{"compound": "monoclinic SrMnGa₂O₆ (strontium manganese gallium oxide)", "space_group": "C2/c", "method": "r²SCAN+U", "volumetric mass density [g/cm^3]": 5.18, "energy relative to the most stable decomposition products [meV atom⁻¹]": 66}